DFT results

- Cl6 In1 Sr2 Tl1 (space group R3): MACE-MPA-0 (machine-learned potential) c$_{44}$ 9.09 GPa, highest Gamma-point phonon wavenumber of the calculated cell 215.3 cm^-1, polycrystalline Poisson's ratio ν (Hill average) 0.340, isotropic aggregate V$_{P}$ 2.852 km s⁻¹, aggregate shear-wave velocity V$_{S}$ 1.405 km s⁻¹, Debye temperature derived from elastic moduli 143.3 K
- Ag1 Ca2 Pt3 (space group R$\bar{3}$m): optB86b-vdW atomic volume 19 A^3/atom
- Al2 Hf1 Ti1 (space group P4/mmm), sheared by +3% between the [001] and [110] axes: r2SCAN+SOC calculated band gap E$_{g}$ 0.0 eV
- Hf1 N2 S1 Ti1 (space group I4mm), under biaxial strain of +1% in the (001) plane: hybrid DFT (HSE06) calculated direct gap E$_{g}$,dir 1.697 eV
- H1 K1 Rb2 Te1 (space group P4/mmm), +1% uniaxial deformation along [100]: DFT (r2SCAN) c 5.439 Å, volumetric mass density 3.307 g/cm^3, mean nearest-neighbour distance 2.984 Å, shortest H–X distance (X in the first shell) 2.719 Å, maximum distance from H to its first-shell neighbors 2.810 Å, average strain perpendicular to the loading direction -0.125 %
- Al2 In1 N4 Sc1 (space group P$\bar{4}$m2), under biaxial strain of +0.8% in the (001) plane: DFT (r2SCAN) a 3.307 Å, c 9.264 Å, volumetric mass density 4.420 g/cm^3, mean nearest-neighbour distance 1.975 Å, shortest In–X distance (X in the first shell) 2.146 Å, maximum distance from In to its first-shell neighbors 2.146 Å
- SnGe (space group Pmna), +1% uniaxial strain along [010]: DFT (r2SCAN) atomic volume 29 A^3/atom
- Ge1 W3 (space group P4/mmm): DFT (LDA) (remark: doubtful: it includes the strain energy of another functional's geometry) formation energy 0.3 eV atom⁻¹